Simulation summary

crystal & case & functional & remark & result \\
\hline
gas-phase oxygen transfer Rh(MeCp) + N2O → RhO(MeCp) + N2 & - & transition-state theory with Eckart tunneling on ωB97M-V//ωB97X-D3(BJ) & this method missed its lab check on rates; needs a change of spin, so may be far slower; overstated, as the saddle lies below the reactants; a far lower saddle may exist & log10 k (k in cm³ molecule⁻¹ s⁻¹, 100 °C, triplet path, high-pressure limit) -9.5; log10 k (k in cm³ molecule⁻¹ s⁻¹, 200 °C, triplet path, high-pressure limit) -10.0; log10 k (k in cm³ molecule⁻¹ s⁻¹, 300 °C, triplet path, high-pressure limit) -10.6; log10 k (k in cm³ molecule⁻¹ s⁻¹, 400 °C, triplet path, high-pressure limit) -11.0 \\
homogeneous gas-phase protolytic reaction between Si(OCH$_3$)$_3$(OH) and H$_2$O producing Si(OCH$_3$)$_2$(OH)$_2$ and CH$_3$OH & - & transition-state theory with Eckart tunneling on r²SCAN-D4//ωB97X-D3(BJ) & the same calculation in ωB97M-V missed its lab check on rates & log10 of the high-pressure-limit rate constant (cm³ molecule⁻¹ s⁻¹) at 100 °C -25.4; log10 of the high-pressure-limit rate constant (cm³ molecule⁻¹ s⁻¹) at 200 °C -23.2; log10 of the high-pressure-limit rate constant (cm³ molecule⁻¹ s⁻¹) at 300 °C -21.6; log10 of the high-pressure-limit rate constant (cm³ molecule⁻¹ s⁻¹) at 400 °C -20.6 \\
homogeneous gas-phase protolytic reaction between W(NH$_2$)Cl$_5$ and NH$_3$ producing W(NH$_2$)$_2$Cl$_4$ and HCl & - & transition-state theory with Eckart tunneling on r²SCAN-D4//ωB97X-D3(BJ) & the same calculation in ωB97M-V missed its lab check on rates & log10 of the high-pressure-limit rate constant (cm³ molecule⁻¹ s⁻¹) at 100 °C -18.2; log10 of the high-pressure-limit rate constant (cm³ molecule⁻¹ s⁻¹) at 200 °C -17.4; log10 of the high-pressure-limit rate constant (cm³ molecule⁻¹ s⁻¹) at 300 °C -16.8; log10 of the high-pressure-limit rate constant (cm³ molecule⁻¹ s⁻¹) at 400 °C -16.4 \\
gas-phase abstraction from SnCl$_2$ by GeH$_3$ to form SnCl and GeH$_3$Cl & - & transition-state theory with Eckart tunneling on PBE0-D3(BJ)//ωB97X-D3(BJ) & overstated, as the saddle lies below the reactants & log10 of the high-pressure-limit rate constant (cm³ molecule⁻¹ s⁻¹) at 100 °C -11.3; log10 of the high-pressure-limit rate constant (cm³ molecule⁻¹ s⁻¹) at 200 °C -11.8; log10 of the high-pressure-limit rate constant (cm³ molecule⁻¹ s⁻¹) at 300 °C -12.1; log10 of the high-pressure-limit rate constant (cm³ molecule⁻¹ s⁻¹) at 400 °C -12.3 \\
gas-phase protolysis Pt(CH3)2(cod) + (CH3)2NNH2 → Pt(CH3N(CH3)NH)(CH3)(cod) + CH4 & cod: 1,5-cyclooctadiene & transition-state theory with Eckart tunneling on r²SCAN-D4//ωB97X-D3(BJ) & the same calculation in ωB97M-V missed its lab check on rates & log10 of the high-pressure-limit rate constant (cm³ molecule⁻¹ s⁻¹) at 100 °C -32.6; log10 of the high-pressure-limit rate constant (cm³ molecule⁻¹ s⁻¹) at 200 °C -29.4; log10 of the high-pressure-limit rate constant (cm³ molecule⁻¹ s⁻¹) at 300 °C -27.1; log10 of the high-pressure-limit rate constant (cm³ molecule⁻¹ s⁻¹) at 400 °C -25.5 \\
gas-phase ligand exchange Cu(P(CH3)3)(acac) + Zn(C2H5)2 → Cu(P(CH3)3)(C2H5) + Zn(C2H5)(acac) & acac: acetylacetonate & transition-state theory with Eckart tunneling on PW6B95-D3(BJ)//ωB97X-D3(BJ) & not checked against measurements; a lower saddle may exist; overstated, as the saddle lies below the reactants; another path may be far faster & log10 of the high-pressure-limit rate constant (cm³ molecule⁻¹ s⁻¹) at 100 °C -13.5; log10 of the high-pressure-limit rate constant (cm³ molecule⁻¹ s⁻¹) at 200 °C -14.3; log10 of the high-pressure-limit rate constant (cm³ molecule⁻¹ s⁻¹) at 300 °C -14.7; log10 of the high-pressure-limit rate constant (cm³ molecule⁻¹ s⁻¹) at 400 °C -15.0 \\
homogeneous gas-phase protolytic reaction between InCl$_3$ and PH$_3$ producing In(PH$_2$)Cl$_2$ and HCl & - & transition-state theory with Eckart tunneling on r²SCAN-D4//ωB97X-D3(BJ) & the same calculation in ωB97M-V missed its lab check on rates & log10 of the high-pressure-limit rate constant (cm³ molecule⁻¹ s⁻¹) at 100 °C -18.4; log10 of the high-pressure-limit rate constant (cm³ molecule⁻¹ s⁻¹) at 200 °C -17.3; log10 of the high-pressure-limit rate constant (cm³ molecule⁻¹ s⁻¹) at 300 °C -16.5; log10 of the high-pressure-limit rate constant (cm³ molecule⁻¹ s⁻¹) at 400 °C -15.9 \\
the gas-phase ligand exchange Ir(hfac)(CO)2 + SiH3N(CH3)2 → Ir(N(CH3)2)(CO)2 + SiH3OC(CF3)(CHC(CF3)(O)) & hfac: hexafluoroacetylacetonate & transition-state theory with Eckart tunneling on ωB97M-V//ωB97X-D3(BJ) & not checked against measurements; a far lower saddle may exist & log10 of the high-pressure-limit rate constant (cm³ molecule⁻¹ s⁻¹) at 100 °C -26.4; log10 of the high-pressure-limit rate constant (cm³ molecule⁻¹ s⁻¹) at 200 °C -23.1; log10 of the high-pressure-limit rate constant (cm³ molecule⁻¹ s⁻¹) at 300 °C -22.0; log10 of the high-pressure-limit rate constant (cm³ molecule⁻¹ s⁻¹) at 400 °C -21.3 \\
homogeneous gas-phase protolytic reaction between Al(CH$_3$)$_2$F and HF producing Al(CH$_3$)F$_2$ and CH$_4$ & - & transition-state theory with Eckart tunneling on PBE0-D3(BJ)//ωB97X-D3(BJ) & the same calculation in ωB97M-V missed its lab check on rates; overstated, as the saddle lies below the reactants & log10 of the high-pressure-limit rate constant (cm³ molecule⁻¹ s⁻¹) at 100 °C -9.9; log10 of the high-pressure-limit rate constant (cm³ molecule⁻¹ s⁻¹) at 200 °C -10.5; log10 of the high-pressure-limit rate constant (cm³ molecule⁻¹ s⁻¹) at 300 °C -10.9; log10 of the high-pressure-limit rate constant (cm³ molecule⁻¹ s⁻¹) at 400 °C -11.2 \\
gas-phase conversion of PtCl2(CO)2 to Pt(CH3CH2O)Cl(CO)2 via protonolysis by CH3CH2OH with release of HCl & - & transition-state theory with Eckart tunneling on PW6B95-D3(BJ)//ωB97X-D3(BJ) & the same calculation in ωB97M-V missed its lab check on rates & log10 of the high-pressure-limit rate constant (cm³ molecule⁻¹ s⁻¹) at 100 °C -28.0; log10 of the high-pressure-limit rate constant (cm³ molecule⁻¹ s⁻¹) at 200 °C -25.3; log10 of the high-pressure-limit rate constant (cm³ molecule⁻¹ s⁻¹) at 300 °C -23.5; log10 of the high-pressure-limit rate constant (cm³ molecule⁻¹ s⁻¹) at 400 °C -22.2 \\
gas-phase protolysis Cu(P(CH3)3)(acac) + HCl → Cu(P(CH3)3)Cl + Hacac & Hacac: acetylacetone (enol), acac: acetylacetonate & transition-state theory with Eckart tunneling on PW6B95-D3(BJ)//ωB97X-D3(BJ) & the same calculation in ωB97M-V missed its lab check on rates; overstated, as the saddle lies below the reactants & log10 of the high-pressure-limit rate constant (cm³ molecule⁻¹ s⁻¹) at 100 °C -10.1; log10 of the high-pressure-limit rate constant (cm³ molecule⁻¹ s⁻¹) at 200 °C -10.9; log10 of the high-pressure-limit rate constant (cm³ molecule⁻¹ s⁻¹) at 300 °C -11.5; log10 of the high-pressure-limit rate constant (cm³ molecule⁻¹ s⁻¹) at 400 °C -11.8 \\
gas-phase abstraction Cu(P(CH3)3)Cp + OH → Cu(P(CH2)(CH3)2)Cp + H2O & - & transition-state theory with Eckart tunneling on ωB97M-V//ωB97X-D3(BJ) & not checked against measurements; in ωB97M-V at 300 °C it's limited by collisions, so only an upper bound; overstated, as the saddle lies below the reactants & log10 of the high-pressure-limit rate constant (cm³ molecule⁻¹ s⁻¹) at 100 °C -9.3; log10 of the high-pressure-limit rate constant (cm³ molecule⁻¹ s⁻¹) at 200 °C -9.2; log10 of the high-pressure-limit rate constant (cm³ molecule⁻¹ s⁻¹) at 300 °C -9.3; log10 of the high-pressure-limit rate constant (cm³ molecule⁻¹ s⁻¹) at 400 °C -9.5 \\
homogeneous gas-phase protolytic reaction between Pt(CH$_3$)I(CO)$_2$ and HI producing PtI$_2$(CO)$_2$ and CH$_4$ & - & transition-state theory with Eckart tunneling on PW6B95-D3(BJ)//ωB97X-D3(BJ) & the same calculation in ωB97M-V missed its lab check on rates & log10 of the high-pressure-limit rate constant (cm³ molecule⁻¹ s⁻¹) at 100 °C -25.7; log10 of the high-pressure-limit rate constant (cm³ molecule⁻¹ s⁻¹) at 200 °C -23.2; log10 of the high-pressure-limit rate constant (cm³ molecule⁻¹ s⁻¹) at 300 °C -21.5; log10 of the high-pressure-limit rate constant (cm³ molecule⁻¹ s⁻¹) at 400 °C -20.3 \\
gas-phase conversion of BBr3 to BBr2NHN(CH3)2 via protonolysis by (CH3)2NNH2 with release of HBr & - & transition-state theory with Eckart tunneling on PW6B95-D3(BJ)//ωB97X-D3(BJ) & the same calculation in ωB97M-V missed its lab check on rates; overstated, as the saddle lies below the reactants & log10 of the high-pressure-limit rate constant (cm³ molecule⁻¹ s⁻¹) at 100 °C -14.9; log10 of the high-pressure-limit rate constant (cm³ molecule⁻¹ s⁻¹) at 200 °C -15.0; log10 of the high-pressure-limit rate constant (cm³ molecule⁻¹ s⁻¹) at 300 °C -15.0; log10 of the high-pressure-limit rate constant (cm³ molecule⁻¹ s⁻¹) at 400 °C -15.1 \\
homogeneous gas-phase protolytic reaction between MoCl$_4$ and CH$_3$SH producing Mo(CH$_3$S)Cl$_3$ and HCl & - & transition-state theory with Eckart tunneling on CCSD(T)//ωB97X-D3(BJ) & the same calculation in ωB97M-V missed its lab check on rates; its basis overbinds saddles with such heavy atoms, so the barrier is probably too low & log10 of the high-pressure-limit rate constant (cm³ molecule⁻¹ s⁻¹) at 100 °C -17.4; log10 of the high-pressure-limit rate constant (cm³ molecule⁻¹ s⁻¹) at 200 °C -16.6; log10 of the high-pressure-limit rate constant (cm³ molecule⁻¹ s⁻¹) at 300 °C -16.1; log10 of the high-pressure-limit rate constant (cm³ molecule⁻¹ s⁻¹) at 400 °C -15.7 \\
homogeneous gas-phase protolytic reaction between BBrF$_2$ and HF producing BF$_3$ and HBr & - & transition-state theory with Eckart tunneling on PW6B95-D3(BJ)//ωB97X-D3(BJ) & the same calculation in ωB97M-V missed its lab check on rates & log10 of the high-pressure-limit rate constant (cm³ molecule⁻¹ s⁻¹) at 100 °C -18.5; log10 of the high-pressure-limit rate constant (cm³ molecule⁻¹ s⁻¹) at 200 °C -17.4; log10 of the high-pressure-limit rate constant (cm³ molecule⁻¹ s⁻¹) at 300 °C -16.6; log10 of the high-pressure-limit rate constant (cm³ molecule⁻¹ s⁻¹) at 400 °C -16.0 \\
gas-phase abstraction Rh(EtCp)(cod) + OH → Rh(cyclo[C(CHCH3)CHCHCHCH])(cod) + H2O & cod: 1,5-cyclooctadiene & transition-state theory with Eckart tunneling on r²SCAN-D4//ωB97X-D3(BJ) & not checked against measurements; overstated, as the saddle lies below the reactants & log10 of the high-pressure-limit rate constant (cm³ molecule⁻¹ s⁻¹) at 100 °C -9.3; log10 of the high-pressure-limit rate constant (cm³ molecule⁻¹ s⁻¹) at 200 °C -9.2; log10 of the high-pressure-limit rate constant (cm³ molecule⁻¹ s⁻¹) at 300 °C -9.2; log10 of the high-pressure-limit rate constant (cm³ molecule⁻¹ s⁻¹) at 400 °C -9.2 \\
protolysis of Rh(C4H6)Cp with HCl in the gas phase, yielding Rh(CH$_2$CHCHCH$_2$)Cl + CpH & - & transition-state theory with Eckart tunneling on ωB97M-V//ωB97X-D3(BJ) & this method missed its lab check on rates; part of the path wasn't followed, so the barrier may be higher & log10 of the high-pressure-limit rate constant (cm³ molecule⁻¹ s⁻¹) at 100 °C -28.0; log10 of the high-pressure-limit rate constant (cm³ molecule⁻¹ s⁻¹) at 200 °C -24.9; log10 of the high-pressure-limit rate constant (cm³ molecule⁻¹ s⁻¹) at 300 °C -22.8; log10 of the high-pressure-limit rate constant (cm³ molecule⁻¹ s⁻¹) at 400 °C -21.3 \\
homogeneous gas-phase protolytic reaction between SiHCl$_2$I and HI producing SiCl$_2$I$_2$ and H$_2$ & - & transition-state theory with Eckart tunneling on PBE0-D3(BJ)//ωB97X-D3(BJ) & the same calculation in ωB97M-V missed its lab check on rates & log10 of the high-pressure-limit rate constant (cm³ molecule⁻¹ s⁻¹) at 100 °C -35.7; log10 of the high-pressure-limit rate constant (cm³ molecule⁻¹ s⁻¹) at 200 °C -31.0; log10 of the high-pressure-limit rate constant (cm³ molecule⁻¹ s⁻¹) at 300 °C -27.9; log10 of the high-pressure-limit rate constant (cm³ molecule⁻¹ s⁻¹) at 400 °C -25.7 \\
the gas-phase silylation SnCl4 + Si2Cl6 → Sn(SiCl3)Cl3 + SiCl4 & - & transition-state theory with Eckart tunneling on PBE0-D3(BJ)//ωB97X-D3(BJ) & not checked against measurements & log10 of the high-pressure-limit rate constant (cm³ molecule⁻¹ s⁻¹) at 100 °C -50.7; log10 of the high-pressure-limit rate constant (cm³ molecule⁻¹ s⁻¹) at 200 °C -43.2; log10 of the high-pressure-limit rate constant (cm³ molecule⁻¹ s⁻¹) at 300 °C -38.3; log10 of the high-pressure-limit rate constant (cm³ molecule⁻¹ s⁻¹) at 400 °C -34.8 \\
the gas-phase protolysis Ru(CH2CHCH2)2(cod) + HCl → Ru(CH2CHCH2)(cod)Cl + CH3CHCH2 & cod: 1,5-cyclooctadiene & transition-state theory with Eckart tunneling on PW6B95-D3(BJ)//ωB97X-D3(BJ) & the same calculation in ωB97M-V missed its lab check on rates & log10 of the high-pressure-limit rate constant (cm³ molecule⁻¹ s⁻¹) at 100 °C -21.5; log10 of the high-pressure-limit rate constant (cm³ molecule⁻¹ s⁻¹) at 200 °C -19.7; log10 of the high-pressure-limit rate constant (cm³ molecule⁻¹ s⁻¹) at 300 °C -18.6; log10 of the high-pressure-limit rate constant (cm³ molecule⁻¹ s⁻¹) at 400 °C -17.7 \\
gas-phase abstraction from SiCl(CH$_3$)$_3$ by OH to form SiCl(CH$_2$)(CH$_3$)$_2$ and H$_2$O & - & transition-state theory with Eckart tunneling on CCSD(T)//ωB97X-D3(BJ) & this method's rates of abstraction were about tenfold off measurements & log10 of the high-pressure-limit rate constant (cm³ molecule⁻¹ s⁻¹) at 100 °C -13.4; log10 of the high-pressure-limit rate constant (cm³ molecule⁻¹ s⁻¹) at 200 °C -13.2; log10 of the high-pressure-limit rate constant (cm³ molecule⁻¹ s⁻¹) at 300 °C -13.1; log10 of the high-pressure-limit rate constant (cm³ molecule⁻¹ s⁻¹) at 400 °C -12.9 \\
gas-phase conversion of RuCl2(CO)3 to Ru(CH3O)Cl(CO)3 via protonolysis by CH3OH with release of HCl & - & transition-state theory with Eckart tunneling on PW6B95-D3(BJ)//ωB97X-D3(BJ) (ωB97X-V for some structures) & the same calculation in ωB97M-V missed its lab check on rates; the pair may be trapped as a complex & log10 of the high-pressure-limit rate constant (cm³ molecule⁻¹ s⁻¹) at 100 °C -18.9; log10 of the high-pressure-limit rate constant (cm³ molecule⁻¹ s⁻¹) at 200 °C -17.9; log10 of the high-pressure-limit rate constant (cm³ molecule⁻¹ s⁻¹) at 300 °C -17.2; log10 of the high-pressure-limit rate constant (cm³ molecule⁻¹ s⁻¹) at 400 °C -16.7 \\
gas-phase reaction Mo((CH3)3CN)2(N(CH3)2)2 + SiH3OH → Mo((CH3)3CNH)((CH3)3CN)(N(CH3)2)2(OSiH3) & second reactant: a molecular model of a lone silanol, in its smallest model; surface modeled: silica & transition-state theory with Eckart tunneling on PBE0-D3(BJ)//ωB97X-D3(BJ) & not checked against measurements & log10 of the high-pressure-limit rate constant (cm³ molecule⁻¹ s⁻¹) at 100 °C -17.7; log10 of the high-pressure-limit rate constant (cm³ molecule⁻¹ s⁻¹) at 200 °C -17.3; log10 of the high-pressure-limit rate constant (cm³ molecule⁻¹ s⁻¹) at 300 °C -17.1; log10 of the high-pressure-limit rate constant (cm³ molecule⁻¹ s⁻¹) at 400 °C -16.9 \\
the gas-phase ligand exchange PtHCl(CO)2 + SiH4 → PtH2(CO)2 + SiH3Cl & - & transition-state theory with Eckart tunneling on ωB97M-V//ωB97X-D3(BJ) & not checked against measurements & log10 of the high-pressure-limit rate constant (cm³ molecule⁻¹ s⁻¹) at 100 °C -22.9; log10 of the high-pressure-limit rate constant (cm³ molecule⁻¹ s⁻¹) at 200 °C -21.0; log10 of the high-pressure-limit rate constant (cm³ molecule⁻¹ s⁻¹) at 300 °C -19.6; log10 of the high-pressure-limit rate constant (cm³ molecule⁻¹ s⁻¹) at 400 °C -18.7 \\
gas-phase abstraction Ru(cod)(CO)3 + CH3 → Ru(cyclo[CH2CH2CHCHCH2CHCHCH])(CO)3 + CH4 & cod: 1,5-cyclooctadiene & transition-state theory with Eckart tunneling on PW6B95-D3(BJ)//ωB97X-D3(BJ) & not checked against measurements & log10 of the high-pressure-limit rate constant (cm³ molecule⁻¹ s⁻¹) at 100 °C -15.7; log10 of the high-pressure-limit rate constant (cm³ molecule⁻¹ s⁻¹) at 200 °C -15.2; log10 of the high-pressure-limit rate constant (cm³ molecule⁻¹ s⁻¹) at 300 °C -14.9; log10 of the high-pressure-limit rate constant (cm³ molecule⁻¹ s⁻¹) at 400 °C -14.6 \\
homogeneous gas-phase protolytic reaction between Ru(NH$_2$)Cl$_3$ and NH$_3$ producing Ru(NH$_2$)$_2$Cl$_2$ and HCl & - & transition-state theory with Eckart tunneling on PW6B95-D3(BJ)//ωB97X-D3(BJ) & the same calculation in ωB97M-V missed its lab check on rates; the pair may be trapped as a complex & log10 of the high-pressure-limit rate constant (cm³ molecule⁻¹ s⁻¹) at 100 °C -16.1; log10 of the high-pressure-limit rate constant (cm³ molecule⁻¹ s⁻¹) at 200 °C -15.6; log10 of the high-pressure-limit rate constant (cm³ molecule⁻¹ s⁻¹) at 300 °C -15.2; log10 of the high-pressure-limit rate constant (cm³ molecule⁻¹ s⁻¹) at 400 °C -14.9 \\
gas-phase ligand exchange Ir(cod)Cp + AlH3 → IrH(cod) + AlH2Cp & cod: 1,5-cyclooctadiene & transition-state theory with Eckart tunneling on PW6B95-D3(BJ)//ωB97X-D3(BJ) & not checked against measurements; in ωB97M-V at 300 °C it's limited by the products' separation, so only an upper bound; one step's saddle wasn't found in DFT & log10 of the high-pressure-limit rate constant (cm³ molecule⁻¹ s⁻¹) at 100 °C -26.1; log10 of the high-pressure-limit rate constant (cm³ molecule⁻¹ s⁻¹) at 200 °C -22.0; log10 of the high-pressure-limit rate constant (cm³ molecule⁻¹ s⁻¹) at 300 °C -19.3; log10 of the high-pressure-limit rate constant (cm³ molecule⁻¹ s⁻¹) at 400 °C -17.4 \\
homogeneous gas-phase protolytic reaction between GeCl(OCH$_3$)$_3$ and CH$_3$OH producing Ge(OCH$_3$)$_4$ and HCl & - & transition-state theory with Eckart tunneling on PBE0-D3(BJ)//ωB97X-D3(BJ) & the same calculation in ωB97M-V missed its lab check on rates & log10 of the high-pressure-limit rate constant (cm³ molecule⁻¹ s⁻¹) at 100 °C -22.3; log10 of the high-pressure-limit rate constant (cm³ molecule⁻¹ s⁻¹) at 200 °C -20.7; log10 of the high-pressure-limit rate constant (cm³ molecule⁻¹ s⁻¹) at 300 °C -19.7; log10 of the high-pressure-limit rate constant (cm³ molecule⁻¹ s⁻¹) at 400 °C -18.9 \\
SiH$_3$N(CH$_3$)$_2$ + SiCl(CH$_3$)$_3$ → SiH$_2$ClN(CH$_3$)$_2$ + SiH(CH$_3$)$_3$ (gas-phase ligand exchange) & - & transition-state theory with Eckart tunneling on PW6B95-D3(BJ)//ωB97X-D3(BJ) & not checked against measurements & log10 of the high-pressure-limit rate constant (cm³ molecule⁻¹ s⁻¹) at 100 °C -36.5; log10 of the high-pressure-limit rate constant (cm³ molecule⁻¹ s⁻¹) at 200 °C -32.1; log10 of the high-pressure-limit rate constant (cm³ molecule⁻¹ s⁻¹) at 300 °C -29.1; log10 of the high-pressure-limit rate constant (cm³ molecule⁻¹ s⁻¹) at 400 °C -27.1 \\
gas-phase oxidative addition Mo(EtCp)2 + SiH4 → MoH(EtCp)2(SiH3) & - & transition-state theory with Eckart tunneling on PW6B95-D3(BJ)//ωB97X-D3(BJ) & the same calculation in ωB97M-V missed its lab check on rates; spin-contaminated; needs a change of spin, so may be far slower; another path, which needs no crossing of spins, may set the rate; may be far slower at low pressure & log10 of the high-pressure-limit rate constant (cm³ molecule⁻¹ s⁻¹) for the singlet pathway at 100 °C -17.9; log10 of the high-pressure-limit rate constant (cm³ molecule⁻¹ s⁻¹) for the singlet pathway at 200 °C -16.9; log10 of the high-pressure-limit rate constant (cm³ molecule⁻¹ s⁻¹) for the singlet pathway at 300 °C -16.3; log10 of the high-pressure-limit rate constant (cm³ molecule⁻¹ s⁻¹) for the singlet pathway at 400 °C -15.8 \\
reaction Ni(C3H5)(C5H5) + SiCl$_4$ → NiCl(C5H5) + SiCl$_3$CH$_2$CHCH$_2$ in the gas phase & - & transition-state theory with Eckart tunneling on ωB97M-V//ωB97X-D3(BJ) & not checked against measurements; needs a change of spin, so may be far slower; another path, which needs no crossing of spins, may set the rate & log10 k (k in cm³ molecule⁻¹ s⁻¹, 100 °C, triplet path, high-pressure limit) -30.3; log10 k (k in cm³ molecule⁻¹ s⁻¹, 200 °C, triplet path, high-pressure limit) -26.9; log10 k (k in cm³ molecule⁻¹ s⁻¹, 300 °C, triplet path, high-pressure limit) -24.7; log10 k (k in cm³ molecule⁻¹ s⁻¹, 400 °C, triplet path, high-pressure limit) -23.1 \\